At the r2SCAN+U level, SrLaFe2O6 (P21/m, no. 11) shows an energy of formation of -2.54 eV per atom.

At the r²SCAN level, Sc10As3Se3 (P-62m) shows an energy of formation of -1.22 eV per atom.

According to r2SCAN+rVV10, FrAgMgS2 (Cmme) has an energy of formation of -1.18 eV per atom.

At the r2SCAN+rVV10 level, Ba5WN5 (C2/m, no. 12) shows an energy of formation of -1.03 eV per atom.

At the r2SCAN+rVV10 level, K3LaSc2Te6 (C2/m) shows an energy of formation of -1.55 eV per atom.

According to r²SCAN, Ba3PtSn3 (C2/m) has an energy of formation of -0.82 eV per atom.

According to r²SCAN, Zr2TaAl2 (P4/mbm, no. 127) has an energy of formation of -0.33 eV per atom.

According to r²SCAN, Mn4Co5Ga (P4/mmm, no. 123) has an energy of formation of -0.14 eV per atom.

According to r2SCAN+rVV10, C4H10N4O6 (P21/c, no. 14) has an energy of formation of -0.76 eV per atom.

At the r²SCAN level, HfCu2Ga2 (I4/mmm, no. 139) shows an energy of formation of -0.26 eV per atom.

At the r²SCAN level, Ir2Ga (Cmc21, no. 36) shows an energy of formation of -0.25 eV per atom.

According to r²SCAN, K3Li2CdF9 (P-3m1, no. 164) has an energy of formation of -2.52 eV per atom.

At the r2SCAN+rVV10 level, K3PaU2As6 (C2/m, no. 12) shows an energy of formation of -0.88 eV per atom.

At the r²SCAN level, Sc8Fe2Ag (Imm2, no. 44) shows an energy of formation of -0.02 eV per atom.

According to r²SCAN, SrN2 (C2/c, no. 15) has an energy of formation of -0.65 eV per atom.

At the r²SCAN level, La2Rh3PdP4 (P-4m2) shows an energy of formation of -1.20 eV per atom.